Calculated properties

r2SCAN+U+rVV10 predicts that CrVO4 in Cc has a density of 4.67 g/cm³ and an energy above competing phases of 23 meV/atom.
DFT-r2SCAN gives Li3NbO4 in P2/c a density of 3.97 g/cm³, an energy above competing phases of 6 meV/atom and a cohesive energy of 5.44 eV/atom.